{"formula": "MnBO3", "sg": "Pnma", "xc": "GGA-PBE", "formation energy [eV/atom]": -1.94}
{"formula": "TlLa2Cl7", "sg": "#12", "xc": "HSE", "net magnetic moment [μB/atom]": 0.00}
{"formula": "Yb2AgAuSb2", "sg": "P3m1", "case": "no spin", "xc": "r²SCAN", "bulk modulus [GPa]": 65}
{"formula": "LiYTeSe", "sg": "#160", "xc": "r²SCAN", "theoretical band gap [eV]": 1.49}